DFT results

YNi2Ga (P63/mmc), (11-20) surface, 10.2 Å film / DFT (PBEsol) / density of states within about 0.2 eV of the Fermi level 0.654 states/eV per atom
monoclinic Br1 Li1 O2 Po1 (0 0 1) surface (P2$_1$/m, #11), 7.2-Å-thick slab / HISS / electron affinity 3.76 eV
monoclinic ordered Cd$_{0.8}$Hg$_{0.2}$S$_{0.8}$Te$_{0.2}$ (0 1 0) surface (Cm, #8), 6.3-Å-thick slab / HSE06 hybrid DFT / calculated smallest direct gap 2.348 eV
orthorhombic Ag1 Ba2 Sr1 (0 1 0) surface (Pnma, #62), 16.6-Å-thick slab / DFT (PBEsol) / density of states within about 0.2 eV of the Fermi level 1.359 states/eV per atom
Hf5Te8 (C2/m) / OFR2 / density of states within about 0.4 eV of the Fermi level 0.488 states/eV per atom
zirconium disulfide, 2D form / GAM / electron affinity 5.15 eV
triclinic ordered MoSSe$_{0.75}$Te$_{0.25}$ (P1, #1), As substitutional on S (site 1 of 4), site fraction 1/8 / r2SCAN+D3(BJ) / lattice constant a 3.285 Å / lattice constant b 5.684 Å / lattice constant c 13.10 Å / mean distance from the doped site to its 3 nearest neighbours 2.520 Å / change in volume per atom -1.143 %
Zr5C4N (Immm), (010) surface, 4.6 Å film / r2SCAN meta-GGA / mean distance to the nearest neighbour 2.196 Å / distance between the film's outermost nuclei 2.275 Å / shortest distance between two atoms 2.156 Å
trigonal Al4 Fe7 Ga1 (10$\bar{1}$0) surface (P$\bar{3}$m1, #164), 7.0-Å-thick slab / mBEEF (remark: doubtful: the cells may differ in a second way, such as a distortion that only some of them made, so their differences needn't come from the stated change) / density of states within about 0.2 eV of the Fermi level 0.521 states/eV per atom / spin polarisation near the Fermi level -35.60 % / largest spin moment on one atom 2.813 μB
monoclinic S1 Se5 Sn2 Zr1 (Cm, #8), 2D form, 1L / r2SCAN+D3(BJ) / energy of formation -0.73 eV/atom
As1 Ti1 Zr1, (100) surface slab, ~8 Å thick, outermost Ti replaced by Ta / HSE06 hybrid DFT / calculated band gap 0.00 eV
trigonal Hf1 Nb1 Te4 (P$\bar{3}$m1, #164), neutral Nb vacancy, calculated in a cell of 24 atoms / r2SCAN+D3(BJ) / density of states within about 0.4 eV of the Fermi level 0.430 states/eV per atom
MoRh2 (Pnma), Pt substituting for Rh (site 1 of 2), 1 in 16 / DFT (PBEsol) / substitution energy -0.18 eV
rhombohedral Al1 In1 Se6 Zn3 (R3, #146), neutral Se vacancy (next to 1 Al, 1 In and 1 Zn), calculated in a cell of 33 atoms / HSE06 hybrid DFT / calculated widest gap near the Fermi level 2.205 eV / calculated gap between filled and empty levels 2.205 eV
cubic Mo3 Nb1 (Fm$\bar{3}$m, #225), Mn substitutional on Mo (next to 8 Mo), 4.17% Mn doping / r2SCAN+rVV10 / density of states within about 0.4 eV of the Fermi level 0.525 states/eV per atom
Sc5SbSe4 (Immm), (100) surface, 11.0 Å film / r2SCAN+SOC (remark: doubtful: it includes the strain energy of another functional's geometry) / surface energy 0.45 J/m2
8H-ZnS (P63mc), Re substituting for Zn (site 2 of 4), 1 in 24 / HSE06 hybrid DFT (remark: doubtful: it includes the strain energy of another functional's geometry) / substitution energy 4.77 eV
monoclinic ordered Ba$_{2.5}$Sr$_{2.5}$Mg (C2/m, #12) / WC / density of states within about 0.4 eV of the Fermi level 1.237 states/eV per atom
TaNb2C2 (R-3m), (11-20) surface, 9.4 Å film / DFT (PBEsol) / surface energy 3.49 J/m2
Mg2VO4 (Fd-3m), Na substituting for Mg, 1 in 8 / MVS / density of states within about 0.4 eV of the Fermi level 0.359 states/eV per atom / spin polarisation near the Fermi level 99.38 % / net spin moment of the cell 3 μB / largest spin moment on one atom 0.876 μB
hexagonal thallium(I) phosphate (P6$_3$, #173), Sb substitutional on P, site fraction 1/4 / HSE06 hybrid DFT (remark: doubtful: it includes the strain energy of another functional's geometry) / substitution energy 5.39 eV
monoclinic K1 Na2 O3 P1 S1 (Cm, #8), Sb substitutional on S, site fraction 1/4 / r2SCAN+D3(BJ)-ATM / substitution energy 3.95 eV
tetragonal ordered In$_{0.2}$Ga$_{0.4}$Al$_{0.4}$N (1 1 0) surface (I4mm, #107), 6.4-Å-thick slab / HSE12 / ionization energy 5.01 eV
tetragonal Fe4 Ge2 Yb1 (0 0 1) surface (P4$_2$/mnm, #136), 9.4-Å-thick slab / DFT (PBEsol) / surface energy 2.22 J/m2
CuSbTe (Pnma), (010) surface, 8.6 Å film / r2SCAN meta-GGA / work function 4.96 eV
Co2Ag3Cu (P3m1) / BEEF-vdW / density of states within about 0.2 eV of the Fermi level 0.717 states/eV per atom / spin polarisation near the Fermi level -59.30 % / largest spin moment on one atom 1.764 μB
tetragonal Al5 Ca2 Ga2 (P4/mmm, #123) / MS2 / density of states within about 0.4 eV of the Fermi level 0.323 states/eV per atom
monoclinic Au1 Ba1 Sb1 Te3 (0 1 0) surface (P2$_1$/m, #11), 4.4-Å-thick slab / vdW-DF2 / electron affinity 4.03 eV
La2Rh2Au (P4/mbm) / HSEsol+SOC / density of states within about 0.2 eV of the Fermi level 0.493 states/eV per atom
monoclinic ordered Hg$_{0.125}$Zn$_{0.875}$S (Cm, #8) / r2SCAN meta-GGA / lattice constant a 26.22 Å / lattice constant b 3.840 Å / lattice constant c 6.676 Å
monoclinic Cu$_2$SiS$_3$, vanadium substitutional on Si, site fraction 1/6 / SOGGA (remark: doubtful: it includes the strain energy of another functional's geometry) / substitution energy -0.10 eV
Al4PAsSb2 (Amm2), neutral Al-on-Sb antisite, 48-atom cell / DD-r2SCANH (remark: doubtful) / calculated widest gap near the Fermi level 0.293 eV / calculated gap between filled and empty levels 0.293 eV